{"formula": "amorphous HfO2 with a surface OH density of 6.7 nm⁻²", "case": "adsorbed product of the step O-H* + AlCl3 → O-AlCl2* + HCl, 0.84 nm⁻² coverage", "xc": "r2SCAN on r2SCAN+rVV10 geometries", "remark": "one small patch, and a learned potential made the glass; the product may have lower forms", "vacuum-level shift upon adsorption (vs. the adsorbate-free surface) [eV]": 0.95}
{"formula": "α-cristobalite SiO2(101) with a single-silanol density of 4.9 nm⁻²", "case": "band of the bend of OH bonded to Si (the lower in wavenumber of 2 such; one mode per cell) at the reacting site after the step O-HfCl3* + tBuOH → O-HfCl2(OtBu)* + HCl (earlier: HfCl4 binds at O-H and loses Cl as HCl), 1.6 nm² supercell", "xc": "r2SCAN+rVV10", "remark": "such values missed their lab check in r2SCAN+rVV10; the product may have lower forms", "harmonic frequency [1/cm]": 868}